Simulation summary

Nb1 O4 Sr2 in No. 64 was studied in DFT-r2SCAN, where its density ρ equals 5.39 g/cm3, its energy relative to competing phases equals 28 meV per atom, its E_coh per atom equals 6.10 eV atom⁻¹ and its D(E_F) equals 0.24 per eV per atom.

Within DFT-r2SCAN, Fe3Pt13 in Amm2 is found to have a shear elastic modulus of 69 GPa and an elastic modulus (E) of 189 GPa.

Within the study of adsorption in HSE06 (starting from r2SCAN's structures), an Au1 Ge1 Y2(001) slab in No. 38 is found to have a HSE06 adsorption energy of O of -1.337 eV.

Within DFT-r2SCAN, the (001) surface of La2Pd5Ge2 in P4/mmm is found to have a specific surface energy of 1.19 J/m^2.